First-principles data

r2SCAN+rVV10 predicts that hydrogen at an interstitial site in ZB InP has a ΔV on adding one H atom of 10.3 Å3 and a M_tot(host cell + one H atom) − M_tot(host cell) of 0.93 μ_B. r2SCAN+rVV10 predicts that hydrogen at an interstitial site in MgSnAsP (space group I2₁2₁2₁, no. 24) has a ΔV on adding one H atom of 17.5 Å3 and a M_tot(host cell + one H atom) − M_tot(host cell) of 0.00 μ_B. DFT-r2SCAN predicts that hydrogen at an interstitial site in Sr₄Ti₃O₁₀ (space group I4/mmm, no. 139) has a ΔV on adding one H atom of 6.2 Å3 and a M_tot(host cell + one H atom) − M_tot(host cell) of 0.00 μ_B.